Crystal; Space group; System; Functional; Average DOS within approximately ±0.4 eV of the Fermi level [states/eV per atom]
Ge2SbGaTe5; P3m1; neutral Ge_Sb, periodic cell with 36 atoms; DFT-LDA; 0.361